formula	symmetry	theory	r2SCAN electronic specific heat coefficient γ, including any spin-orbit correction [mJ/(mol K²)]
Ti3MoAl2	P-3m1	r2SCAN with the coupling to phonons	6.58